Calculated properties

According to r2SCAN, Re at the [11̄0] Σ11 (113) symmetric tilt grain boundary in bcc Mo (solute replacing Mo at 3.7 Å from the GB plane, coverage of 1 atom per 0.99 nm²) (remark: this method missed its lab check) has an E_seg relative to a substitutional site in bulk Mo (negative if bound) of -0.12 eV.